Computed values

ωB97M-V//r²SCAN+rVV10 predicts that the reaction CH3* + H* → CH4(g) (recombinative desorption) at two neighbouring top atoms (B-CH3 and Ga-H) on GaN(0001) with co-adsorbed H on surrounding sites (0.75 ML H coverage, 1.05 nm² surface cell) (remark: not checked against measurements) has a reaction energy including product desorption of 1.49 eV, a ΔE_rxn (adsorbed products, before desorption) of 1.12 eV and a desorption energy of the gaseous product of 0.36 eV.